Zr2S3 in C2/m by r2SCAN meta-GGA -> E_f -1.9 eV per atom
Ta4Ba4O11 in P4/mmm by r2SCAN meta-GGA -> E_f -3.0 eV per atom
Zn2CaN2 in P-3m1 by r2SCANh -> E_f -0.5 eV per atom
Rb2CrF6 in I4/mmm by r2SCAN meta-GGA -> E_f -3.0 eV per atom
BaP3 in P21/c by r2SCAN meta-GGA -> E_f -0.8 eV per atom
Sn3Sr in I4/mmm by r2SCAN meta-GGA -> E_f -0.4 eV per atom
CdCrO5P in C2/c by HSE06 hybrid DFT -> E_f -2.1 eV per atom
Ag4Bi2O5 in Pnna by r2SCAN meta-GGA -> E_f -0.7 eV per atom